First-principles data

Compound	Case	Functional	Atomic-sphere magnetic moment of the SiH2 group at t = 182.15 fs [μ_B]
H-terminated Si0.5Ge0.5(100)-(2×1) (one H per dimer atom) after addition of 1.6 HCl per nm²	recoil ejection of SiH2 from the surface, kick along the outward normal to the group SiH2 as a whole, which has 1 Si-Si and 1 Si-Ge bonds to the surface and whose Si lies 1.87 Å below the highest atom, 1.22 nm² cell at 0 K, one trajectory after a recoil of 5.673 eV	r2SCAN molecular dynamics	0.00